Simulation summary

Q: What does GGA-PBE give for ZnFe6Si (P2/m, no. 10) (-0.8% axial strain in the [100] direction)?
A: The distance from zinc to the furthest atom in its first coordination sphere is 3.026 Å and the average strain perpendicular to the loading direction is 0.156 %.

Q: What does GGA-PBE give for Nb2Se5 (I4/mmm, no. 139)?
A: The atomic volume is 40.2 Å^3/atom.

Q: What does DFT-LDA give for IrRuO4 (Cmmm, no. 65) (-0.8% isotropic strain within the (010) plane)?
A: The density of states within about 0.2 eV of the Fermi energy is 0.444 states/eV per atom, the E_strain is 3.202 meV/atom and the average of the two in-plane principal stresses (tension taken as positive) is -6.506 GPa.

Q: What does GGA-PBE give for Sn2Cu3Ag3 (Pmm2, no. 25)?
A: The density of states within about 0.2 eV of the Fermi energy is 0.268 states/eV per atom.

Task: estimate the PBE+U result for Ba3Ni2WO9 (P63/mmc).
Answer: formation energy per atom -2.32 eV per atom

Q: What does GGA-PBEsol give for MgGeN2 (R3m, no. 160) (-1.6% isotropic strain within the (0001) plane) (remark: without LO-TO splitting)?
A: The maximum zone-center phonon frequency (no LO-TO splitting) is 837 cm⁻¹.

Q: What does GGA-PBE give for Ge15Si (P3m1) (+2.4% biaxial strain in the (0001) plane, other dimensions held)?
A: The average of the two in-plane principal stresses (tension taken as positive) is 3.356 GPa.

Q: What does r²SCAN give for HgSiSb2 (R3m, no. 160) (at p = 4.5 GPa)?
A: The computed electronic band gap is 0.00 eV.

Task: estimate the r²SCAN+D3(BJ) result for ZrHfO4 (Pc, no. 7) (+1% isotropic strain within the (010) plane).
Answer: computed electronic band gap 4.39 eV

Task: estimate the PET-OMat-S (machine-learned potential) result for W6CdPbSe6 (P-6) (remark: without LO-TO splitting).
Answer: maximum zone-center phonon frequency (no LO-TO splitting) 229 cm⁻¹

Q: What does PBE+U give for Mn4Ir2O9 (P-3c1, no. 165)?
A: The net spin moment is 1.07 μ_B/atom.

Q: What does MACE-MPA-0 (machine-learned potential) give for Ta2LuAlO8 (P2, no. 3)?
A: The Hill shear modulus is 63.52 GPa, the E_VRH is 170.7 GPa, the Hill-averaged Poisson ratio is 0.344, the polycrystalline longitudinal sound velocity is 5.670 km/s, the polycrystalline shear wave velocity is 2.768 km/s and the Debye temperature Θ_D from the average sound velocity is 409.6 K.